Crystal & Space group & System & Theory & Result \\
\hline
CaIrPdGa2 & P4/nmm & 193Ir Mössbauer spectrum & r²SCAN & isomeric shift of iridium referred to Ir metal 1.14 mm/s \\
intermetallic LaNiIr & Imma, orthorhombic & 193Ir Mössbauer spectrum & r²SCAN & isomeric shift of iridium referred to Ir metal 1.31 mm/s \\
IrLa4AsS2 & P2/m, monoclinic & 193Ir Mössbauer spectrum & r2SCAN+rVV10 & isomeric shift of iridium referred to Ir metal 3.73 mm/s \\
AgIrF7 (silver iridium fluoride) & Pnma, orthorhombic & 193Ir Mössbauer spectrum & r²SCAN & isomeric shift of iridium referred to Ir metal -0.23 mm/s \\
intermetallic Y4Ir2Ag & R-3m, rhombohedral & 193Ir Mössbauer spectrum & r²SCAN & isomeric shift of iridium referred to Ir metal 2.20 mm/s \\
intermetallic Nb2Ni2Ir & P4/mbm, tetragonal & 193Ir Mössbauer spectrum & r²SCAN & isomeric shift of iridium referred to Ir metal 0.59 mm/s \\
Y2IrSe (yttrium iridium selenide) & R-3m, rhombohedral & 193Ir Mössbauer spectrum & r²SCAN & isomeric shift of iridium referred to Ir metal 3.23 mm/s \\
intermetallic Sc4IrAu2 & R-3m, rhombohedral & 193Ir Mössbauer spectrum & r²SCAN & isomeric shift of iridium referred to Ir metal 1.61 mm/s \\
intermetallic Sc2IrAu & P4/mmm, tetragonal & 193Ir Mössbauer spectrum & r²SCAN & isomeric shift of iridium referred to Ir metal 1.39 mm/s \\
CuGeIrS4 & Imma, orthorhombic & 193Ir Mössbauer spectrum & r²SCAN & isomeric shift of iridium referred to Ir metal -0.67 mm/s \\
intermetallic LaNiIrAl5 & Imm2, orthorhombic & 193Ir Mössbauer spectrum & r²SCAN & isomeric shift of iridium referred to Ir metal 1.18 mm/s \\
MgRhIrGe (magnesium rhodium iridium germanide) & F-43m, cubic & 193Ir Mössbauer spectrum & r²SCAN & isomeric shift of iridium referred to Ir metal -0.96 mm/s; quadrupole splitting (QS) at the Ir site 0.00 mm/s \\
LiCm2IrO6 & P21/c, monoclinic & 193Ir Mössbauer spectrum & r²SCAN & isomeric shift of iridium referred to Ir metal -0.13 mm/s \\
IrGa2Al6 & P-62m & 193Ir Mössbauer spectrum & r²SCAN & isomeric shift of iridium referred to Ir metal 1.01 mm/s \\
Ag3IrCl8 & C222 & 193Ir Mössbauer spectrum & r2SCAN+rVV10 & isomeric shift of iridium referred to Ir metal -1.42 mm/s \\
Cs2IrCl2F4 & I4/mmm & 193Ir Mössbauer spectrum & r2SCAN+rVV10 & isomeric shift of iridium referred to Ir metal -1.23 mm/s \\